{"formula": "Ca5SrS6", "sg": "C2/m", "case": "(010) surface, 6.0 Å film", "xc": "DFT (PBEsol)", "ionization energy [eV]": 4.1}
{"formula": "SnBe2GeP4", "sg": "I-4", "case": "(100) surface, 13.2 Å film", "xc": "r2SCAN meta-GGA", "remark": "doubtful: the cells may differ in a second way, such as a distortion that only some of them made, so their differences needn't come from the stated change", "ionization energy [eV]": 5.2}